{"formula": "La2AgSi(010) surface", "sg": "P2_1/m, no. 11", "case": "slab thickness = 6.6 Å", "xc": "mBEEF", "work function [eV]": 2.86}
{"formula": "Cs2CaCd2S4(010) surface", "sg": "C2/m, no. 12", "case": "slab thickness = 4.2 Å", "xc": "MS1", "ionization potential [eV]": 4.53}
{"formula": "Ni2H", "sg": "P-3m1", "xc": "DFT-PBEsol", "electronic DOS in a window of about ±0.2 eV centered on the Fermi energy [states/eV per atom]": 1.429, "mean Fermi velocity ⟨vF⟩ [10⁵ m/s]": 1.752, "DOS spin polarization near EF [%]": -37.82, "largest on-site spin moment [Bohr magnetons]": 0.149}
{"formula": "CaBi2TiO6", "sg": "R3, no. 146", "case": "substitutional Hf impurity at the Bi site (Hf_Bi) (3-fold site), substituted fraction x = 1/6", "xc": "r2SCAN+rVV10", "net μ_spin per cell [Bohr magnetons]": 1, "largest on-site spin moment [Bohr magnetons]": 0.528}
{"formula": "YAgS2", "sg": "P-42_1m, no. 113", "xc": "PET-OMat-S (machine-learned potential)", "elastic constant C44 [GPa]": 31.94, "νH": 0.288, "aggregate compressional wave velocity VP [km/s]": 4.639, "transverse elastic wave velocity in the polycrystal [km/s]": 2.533, "Debye temperature from elastic constants [K]": 300.1}
{"formula": "Rb3Ag3SbSe8", "sg": "P1", "case": "middle pair", "xc": "SOGGA11", "remark": "doubtful: it includes the strain energy of another functional's geometry", "defect–defect interaction energy (negative if attractive) [eV]": -0.384}
{"formula": "Pd3In", "sg": "Pmmn, no. 59", "case": "substitutional Mg impurity at the In site (Mg_In), substituted fraction x = 1/8", "xc": "DFT-PBEsol", "electronic DOS in a window of about ±0.4 eV centered on the Fermi energy [states/eV per atom]": 0.594}
{"formula": "ordered Sn0.5Ge0.4Si0.1", "sg": "Cm, no. 8", "case": "neutral Si on the Sn site (Si_Sn) (site 4 of 5), simulation box of 30 atoms", "xc": "DFT-HSE06", "electronic DOS in a window of about ±0.4 eV centered on the Fermi energy [states/eV per atom]": 0.033}
{"formula": "Cs4RbCuSb2", "sg": "R-3m, no. 166", "case": "neutral Cu on the Sb site (Cu_Sb), simulation box of 32 atoms", "xc": "DFT-PBEsol", "remark": "doubtful: the moment doesn't fit the electron count, so bands are partly filled on this k-mesh", "net μ_spin per cell [Bohr magnetons]": 1.757, "largest on-site spin moment [Bohr magnetons]": 0.056}
{"formula": "YAlCO(11-20) surface", "sg": "P6_3mc, no. 186", "case": "slab thickness = 8.6 Å", "xc": "DFT (LDA)", "electron affinity χ [eV]": 2.52}
{"formula": "IrCoCuAl", "sg": "F-43m", "case": "(110) surface, 8.2 Å film", "xc": "DFT-HSE06", "remark": "doubtful: it includes the strain energy of another functional's geometry", "γ_surf [J/m2]": 1.69}
{"formula": "ordered Hf0.5Zr0.5O2", "sg": "Pmn2_1, no. 31", "xc": "WC", "remark": "doubtful: it includes the strain energy of another functional's geometry", "ΔH_mix relative to HfO2 (Pnma) and ZrO2 (Pnma) [meV per atom]": -0.327}
{"formula": "MnSe2O5", "sg": "C2/c", "case": "(001) surface, 12.7 Å film", "xc": "DFT-PBEsol", "electron affinity χ [eV]": 3.38}
{"formula": "MoVS3Te", "sg": "P-6m2", "case": "neutral S-on-Te antisite, 36-atom cell, from the pure elements", "xc": "HSE06+D3(BJ)", "remark": "doubtful: it includes the strain energy of another functional's geometry", "energy of formation [eV]": -1.26}
{"formula": "Ba2ZnBiSb", "sg": "Cmc21", "xc": "vdW-DF-cx", "remark": "doubtful: it includes the strain energy of another functional's geometry", "enthalpy of formation [eV/atom]": -0.84}
{"formula": "HfSn3S2Se6", "sg": "Pm, no. 6", "case": "substitutional Cl impurity at the S site (Cl_S) (next to 3 Sn), substituted fraction x = 1/8", "xc": "rVV10", "calculated HOMO-LUMO energy gap ΔEHL [eV]": 0.000}
{"formula": "Y3Zr2N4", "sg": "P-3m1, no. 164", "case": "substitutional W impurity at the Zr site (W_Zr), substituted fraction x = 1/8", "xc": "DFT-HSE06", "electronic DOS in a window of about ±0.4 eV centered on the Fermi energy [states/eV per atom]": 0.286}
{"formula": "MgSiO3 post-perovskite", "sg": "Cmcm", "case": "B substituting for Si, 1 in 12", "xc": "DFT-HSE06", "remark": "doubtful: it includes the strain energy of another functional's geometry", "ΔE_sub [eV]": 5.40}
{"formula": "SrScAu2Zn2", "sg": "C2/m", "xc": "DFT-HSE06", "electronic DOS in a window of about ±0.4 eV centered on the Fermi energy [states/eV per atom]": 0.603}
{"formula": "HfGeO4", "sg": "I41/a", "case": "Li substituting for Ge, 1 in 8", "xc": "DFT-r2SCAN", "net μ_spin per cell [Bohr magnetons]": 3, "largest on-site spin moment [Bohr magnetons]": 0.520}
{"formula": "BaIr2", "sg": "P4_332, no. 212", "case": "substitutional Si impurity at the Ir site (Si_Ir), substituted fraction x = 1/16", "xc": "DFT-HSE06", "ΔE_sub [eV]": -1.10}
{"formula": "NbCo5", "sg": "Cmmm, no. 65", "xc": "MACE-MPA-0 (machine-learned potential)", "remark": "without LO-TO splitting", "top zone-centre optical mode [1/cm]": 236}
{"formula": "NaCa2AgBr6", "sg": "R3, no. 146", "case": "substitutional In impurity at the Ca site (In_Ca) (site 1 of 2), substituted fraction x = 1/6", "xc": "DFT-PBEsol", "net μ_spin per cell [Bohr magnetons]": 1, "largest on-site spin moment [Bohr magnetons]": 0.339}
{"formula": "W6Ni7(10-11) surface", "sg": "R-3m, no. 166", "case": "slab thickness = 8.0 Å", "xc": "DFT-HSE06", "work function [eV]": 4.56}